DFT results

compound & symmetry & system & theory & remark & result \\
\hline
low-density a-InGaZnO4 (ρ = 4.75 g/cm³) & - & O atom (bonded to 2 In and 2 Zn; 2.84 Å from the defect) at an O vacancy holding one H (charge +1; as H on metal; the missing O was bonded to 1 In and 3 Zn; nearest metals Zn at 1.9 Å, In at 1.9 Å, Zn at 2.0 Å, Zn at 3.1 Å and Zn at 3.2 Å) & r2SCAN & not checked against measurements; a learned potential made the glass; without the cell's charged background, about 0.2 eV higher per unit of positive charge; with the core hole its sign may differ & initial-state O 1s core-level binding energy shift relative to the O average in the defect-free film -0.07 eV; change in the atom's initial-state O 1s binding energy on introducing the defect 0.08 eV \\
free-standing Al2O3(100) (θ parent phase, C2/m, thickness of 6 cation layers) & - & indexed on a 11.8 × 2.9 × 5.6 Å cell, 2×1 cell, with 1 H2O taken up on each face per 33 Å² cell & r²SCAN+rVV10 & not checked against measurements & average cation Bader charge in cation layer 1 from the surface (averaged over both surfaces) 2.50 e; average cation Bader charge in cation layer 2 from the surface (averaged over both surfaces) 2.51 e; average cation Bader charge in cation layer 3 from the surface (averaged over both surfaces) 2.51 e \\
a bilayer of α-In2Se3-type Ga2S3 (fourfold side down) in AbBcA BcCaB stacking & - & sites lettered from the bottom, anions in capitals & rev-vdW-DF2 & not checked against measurements & potential step ΔV (upper minus lower vacuum) -2742.8 mV; rigid-layer shear mode frequency 16.8 cm^-1; rigid-layer LBM frequency 28.0 cm^-1 \\
zinc-blende GaAs & F-43m & interstitial Zn & r²SCAN with HSE06 band edges & a lower state may be missing; spin-orbit coupling matters here, and is left out & charge-state transition level (2+/+) referenced to the VBM 0.84 eV; charge-state transition level (2+/+) under the CBM 0.51 eV; charge-state transition level (+/0) referenced to the VBM 1.10 eV; charge-state transition level (+/0) under the CBM 0.26 eV \\
aqueous conversion of [Zn(C3H4N2)(OH)(H2O)3]⁺ (trigonal bipyramidal, singlet, ligand bound by 1 ring N, protonated at ring N) to [Zn(C3H3N2)(H2O)5]⁺ (octahedral, singlet, ligand bound by 1 ring N) & - & balanced by liquid water; ligand, in any protonation state: imidazole & PBE0-D3(BJ)/SMD//B3LYP-D4 with no outer waters & not checked against measurements & standard free energy change ΔG° at 25 °C 23.0 kJ/mol \\
gas-phase reaction Al(C2H5)I2 → AlHI2 + C2H4 & - & - & r²SCAN+rVV10//PBE0-D3(BJ) & the same calculation in ωB97M-V missed its lab check on main-group barriers; the saddle lies below the separated products & ΔH‡ at 298 K for one step 130.2 kJ/mol \\
gas-phase dissociation InHEt⁺ → InH + C2H5⁺ & - & - & ωB97M-V//ωB97X-D3(BJ) & not checked against measurements & ΔE_diss(0 K) 2.79 eV \\
gas-phase reaction Pb(OiPr)4 → PbH(OiPr)3 + Me2CO & - & - & transition-state theory on r²SCAN-D4//PBE0-D3(BJ) & not checked against measurements & log10 k_uni (s⁻¹) in the high-pressure limit at 200 °C -3.0; log10 k_uni (s⁻¹) in the high-pressure limit at 300 °C 0.1; log10 k_uni (s⁻¹) in the high-pressure limit at 400 °C 2.2 \\
amorphous In-Zn oxide (In:Zn = 1:3) & - & O atom (of those within 4 Å) whose 1s level changes most at an O vacancy (charge 0) & LAK with a full core hole on r²SCAN geometries & such values missed their lab check; a learned potential made the glass; most sites may ionize in a larger cell; some sites aren't minima in HSE06; some sites include a lasting rearrangement of the glass & mean O K-edge absorption onset over the 3 sites bonded to 4 Zn (cross-section threshold 0.25 Mb, 1 eV broadening, calibrated to the measured ZnO peak) 531.95 eV; centroid of the O K-edge X-ray absorption spectrum between 528 and 548 eV, broadened by 1 eV, aligned to the experimental peak of ZnO and averaged over 16 sites 538.39 eV; O K-edge absorption centroid (528–548 eV, 1 eV broadening, calibrated to the measured ZnO peak, minimum over 16 sites) 537.86 eV; spectral centre of mass of the O K-edge absorption (528 to 548 eV, 1 eV smearing, calibrated using the measured peak of ZnO, maximum among 16 sites) 538.88 eV; 1σ spread of the O K-edge absorption centroid over 16 sites 0.30 eV; center of gravity of the O K-edge absorption between 528 and 548 eV, averaged over the 3 sites with 3 In and 1 Zn nearest neighbors (1 eV broadening, calibrated against the experimental ZnO peak) 538.15 eV \\
cobalt disilicide(223) surface & - & fluorite structure, unreconstructed, terrace ending in a whole Si-Co-Si layer, vicinal to (111), second lowest-energy edge termination in PBEsol at midway chemical potentials, whose least coordinated atom is Si with 5 neighbours, stoichiometric & PBEsol & not checked against measurements & surface energy σ 2.05 J/m^2 \\
Mo(CO)2⁻ + N2 channel of dissociative attachment to Mo(CO)2(N2) in the gas phase & - & - & r²SCAN-D4//ωB97X-D3(BJ) & not checked against measurements & thermochemical threshold at 0 K 0.12 eV \\
In2O3 in the amorphous phase & - & In atom (neighbours O at 2.03, 2.10, 2.16, 2.20 and 2.25 Å; nearest metal In at 3.32 Å; 2.56 Å from the defect) at interstitial H (charge +1; as a hydroxyl; nearest metals In at 2.6 Å, In at 2.7 Å, In at 2.8 Å, In at 2.9 Å and In at 3.1 Å) & HSE06 ΔSCF on r²SCAN geometries & not checked against measurements; a learned potential made the glass; without the cell's charged background, about 0.2 eV higher per unit of positive charge & E_B(In 3d) − ⟨E_B(In 3d, defect-free film)⟩ 0.40 eV \\
single O vacancy in the near-interface region of an amorphous Al2O3/(-201)-oriented β-Ga2O3 structure & - & 2.6 Å into the amorphous Al2O3 from interface 2, at a site bonded to 3 Al & HISS & one site in one model; a metastable level in HSE06; includes a wider rearrangement of the stack; not converged with the cell's size; a lower structure may be missing; the same calculation in HSE06 missed its lab check & (+2/+1) trap energy level above the β-Ga2O3 valence band (E_T − E_V) 5.24 eV \\
elementary step CH3NH* + * → CH2NH* + H* on C54-TiSi2(111) with Si termination & - & - & harmonic transition-state theory on optB88-vdW//rev-vdW-DF2 & the same calculation in rev-vdW-DF2 missed its lab check on barriers & log10(k_f/s⁻¹) at 200 °C -0.3; log10(k_f/s⁻¹) at 300 °C 2.0; log10(k_f/s⁻¹) at 400 °C 3.5; log10 of the reverse rate coefficient in s⁻¹ per surface site at 300 °C, for unit coverages of the reacting species 4.4 \\
gaseous Cr(acac) & - & name: (acetylacetonato)chromium & r²SCAN-D4//ωB97X-D3(BJ) & not checked against measurements & vertical ionization potential 6.05 eV; first adiabatic ionization energy 5.50 eV; electron affinity (vertical) 0.63 eV; electron affinity E(optimized neutral) − E(optimized anion) 0.75 eV; first VDE of the corresponding monoanion 1.06 eV \\
aqueous equilibrium [Sc(NH3)(H2O)7]³⁺ ⇌ [Sc(NH3)(OH)(H2O)4]²⁺ + 2 H2O + H⁺ & - & - & ωB97M-V/C-PCM//B3LYP-D4 with no outer waters and a literature proton hydration energy & the same calculation in ωB97M-V/SMD missed its lab check & acid ionization constant (pK_a) at 25 °C -7.7 \\
SiH(NMe2)3 adsorbed on amorphous HfO2 with 6.7 OH per nm² & - & coverage 0.84 per nm², intact & rev-vdW-DF2//r²SCAN+rVV10 & not checked against measurements; one small patch, and a learned potential made the glass & adsorption energy E_ads (negative = exothermic) -1.04 eV \\
the aqueous cleavage of the Si-Si bond of SiHF-Si on an edge of a ten-atom cage cut from silicon and capped with H, as on a (100) face (a cluster model of silicon) by water & - & 3 further explicit waters, in pure water, associative path & ωB97M-V/SMD//B3LYP-D4 & this method missed its lab check & ΔG(separated reactants → product complex) at 25 °C -62.1 kJ/mol \\
regular Hf–O bond near the interface between amorphous InGaZnO4 and amorphous HfO2 on top of it & - & 2.3 Å into the amorphous HfO2 from interface 1, total charge 0, reaction: Hf-O + H2 → Hf-H + H-O & HISS & one path at one site in one model; not checked against measurements & ΔE‡ (forward) 0.45 eV; reverse energy barrier 0.52 eV; energy difference between final and initial states, E_f − E_i -0.07 eV \\
SiO2 on the polar planes of SiC (4H polytype) & - & O atom (bonded to 1 H at 0.97 Å and 1 Si at 1.65 Å with an angle of 112°; bonded to the added H; 3.1 Å into the amorphous SiO2 from the interface at the Si face (0001) of 4H-SiC) at interstitial H (charge +1; 3.8 Å into the amorphous SiO2 from the interface at the Si face (0001) of 4H-SiC) in a stack & PBEsol ΔSCF on HSE06 geometries & atoms' shifts narrowly missed their lab check; one small model of the interface; a bond of the stack has broken & ΔBE(O 1s) vs. the interior mean of defect-free amorphous SiO2 1.42 eV; initial-state contribution to the O 1s core-level shift relative to the mean line position inside defect-free amorphous SiO2 1.31 eV; O 1s final-state shift, referenced to the mean peak position in the interior of the pristine amorphous SiO2 0.11 eV \\
ZrO2:Sc,V (6.25 and 6.25 cat%, respectively) in the monoclinic P21/c phase & - & stress-free, one quasi-random Zr28Sc2V2O64 cell & r²SCAN+rVV10 & not checked against measurements & shortest edge length of the pseudo-cubic unit cell 5.105 Å; intermediate pseudo-cubic cell parameter 5.182 Å; largest pseudocubic lattice parameter 5.327 Å \\
L12 TaIr3 & Pm-3m & - & PBEsol + Boltzmann transport & the same calculation in r2SCAN missed its lab check & phonon-limited electrical resistivity at 295 K 7.86 μΩ-cm; phonon-limited electrical resistivity at 373 K 10.2 μΩ-cm; phonon-limited electrical resistivity at 673 K 19.0 μΩ-cm \\
Al2Ca & Fd-3m & random substitution of aluminum by calcium, 5.9 per 100 lattice sites, or 9% of the Al sites & r²SCAN on PBEsol geometries & - & approx. Ca share of PDOS(E_F) 54 %; approx. Al share of PDOS(E_F) 46 % \\
the reaction Ni(PF3)4(g) + 2 Al(CH3)2Cl(g) + 3/2 H2(g) → NiAl(s) + Al(CH3)Cl2(g) + 4 PF3(g) + 3 CH4(g) & - & - & ωB97M-V with measured sublimation enthalpies and rev-vdW-DF2's formation energy of the solid & this method missed its lab check & reaction enthalpy at 298 K -1.77 eV \\